{"compound": "hydroxyl-covered monoclinic HfO2(001) with a bridging OH density of 7.6 × 10¹⁴ cm⁻²", "system": "surface Hf atom (bonded to 6 O; 1.6 Å below the adsorbate-free surface's top heavy atom) beside the adsorbed product of the step O-H* + (O)2Hf(NMe2)2* → (O)3Hf(NMe2)* + HNMe2 (earlier: Hf(NMe2)4 binds at O-H and loses NMe2 as HNMe2, then the grafted group loses NMe2 as HNMe2 to another O-H), coverage 0.95 per nm²", "method": "HSE06 ΔSCF on r²SCAN+rVV10 geometries", "remark": "its lab check passed, but had no case like this; the product may have lower forms; less sure for a transition metal in a compound", "Hf 4f7/2 binding energy shift relative to the substrate peak [eV]": 0.03}